Computed values

rSCAN gives PtPdSr2As2 in Pc a computed energy band gap of 0.00 eV.
r²SCAN gives YAuSe2 in R-3m a mass density of 6.072 g/cm^3, a mean nearest-neighbour (NN) spacing of 2.517 Å, a lattice parameter a of 4.252 Å, a c lattice constant of 23.25 Å and an avg. 1NN shell distance (Se site) of 2.401 Å.
r²SCAN predicts that TiV4O8 in C2/m (remark: not the ground state) has an avg. 1NN shell distance (V site) of 1.986 Å.
PBEsol+D3(BJ) predicts that AgSr2Sb in R-3m has a mean atomic volume of 28.2 Å3/atom.